1. β-GaO(OH): a switching path (energies and Berry phases in r2SCAN+D4) intrinsic coercive field 12.9 MV/cm
2. SrBi2Al2O7 (I4/mmm): r²SCAN crystallographic density Dx 7.93 g cm⁻³, energy above the convex hull of competing phases 73 meV/atom, cohesive energy (E_coh) 5.20 eV/atom
3. Hg2MoO4 (P2/c): r2SCAN+D4 smallest energy separation to the next band among states near the valence band maximum 0.02 eV, effective hole mass mh* along the direction of smallest mass 0.62 m_e, hole effective mass in the heaviest direction 4.38 m_e, splitting between the top two valence bands at the VBM 0.18 eV, hole mass anisotropy ratio m*_max/m*_min in the layer plane 7.1, lightest in-plane hole effective mass 0.62 m_e
4. Si2P6O3F2 (P2): HSE06 calculated smallest direct gap 1.36 eV